First-principles data

Within r2SCAN, NaLaZr2O6 (P4/mmm) is found to have a calculated Eg of 3.73 eV.
Experiment gives Ti2O3 (corundum, R-3c) a band gap of 0.1 eV (approximate, low-temperature insulating phase). Th2S3-type Ti2O3 was studied in PBE (remark: doubtful: the gap is so narrow that the bands may be crossed or inverted), where its calculated Eg equals 0.13 eV.